First-principles data

Crystal & Space group & System & Functional & Remark & Result \\
\hline
Pd$_{2}$AuIn$_{2}$ & P4/mbm, #127 & - & MACE-MPA-0 (machine-learned potential) & without LO-TO splitting & highest-frequency Γ mode without LO–TO splitting 185 1/cm \\
Sr$_{2}$ZnO$_{2}$I$_{2}$ & I4/mmm, #139 & two-dimensional crystal, 2 layers & rVV10 & - & IP 5.43 eV \\
Hg3Zn2Te5 & C2 & Cd substituting for Hg (site 2 of 2), 1 in 9 & r²SCAN+SOC & doubtful: it includes the strain energy of another functional's geometry & energy of substitution -0.65 eV \\
Ba2HgSb2 & Cmc21 & neutral Hg vacancy, 30-atom cell, from the pure elements & HSE & doubtful: it includes the strain energy of another functional's geometry & formation enthalpy 2.04 eV \\